Computed values

Formula; System; Functional; Remark; Solution energy (taking up fluorite CeO2 and giving off monoclinic HfO2) [eV per Ce]; Magnitude of the change on doping in the vacuum-level step [eV]
free-standing (101) slab of tetragonal (P42/nmc) Hf0.5Zr0.5O2 with 6 cation layers; indexed on a 3.6 × 3.6 × 5.2 Å cell, Hf and Zr in alternate planes, bare, doped with 1 Ce for Hf per 45 Å² cell, dopants in the middle layers; r2SCAN+rVV10; not checked against measurements; 0.289; 0.00